First-principles data

Calculations on the reaction Sn-O-H* + InMe3 → Sn-O-InMe2* + CH4 (next cycle's ligand exchange; following O-H* + SnCl4 → O-SnCl3* + HCl and then O-SnCl3* + H2O → O-SnCl2(OH)* + HCl and then O-SnCl2(OH)* + H2O → O-SnCl(OH)2* + HCl and then O-SnCl(OH)2* + H2O → O-Sn(OH)3* + HCl; the grafted Sn is bonded to one O and one OH of the surface) on hydroxylated α-cristobalite SiO2(101) (single silanols, 4.9 OH/nm²) (in-plane supercell area of 1.63 nm²) with r2SCAN+rVV10 (remark: this method missed its lab check on barriers; other bonds change too; the starting surface has a lower form) yield a transition-state energy above the adsorbed reactants of 0.64 eV, a transition-state energy relative to the separated reactants of -0.39 eV, a ΔE‡_rev (adsorbed products → TS) of 1.54 eV and a largest energy rise from any state to any later state along the reaction coordinate, including product desorption of 0.64 eV.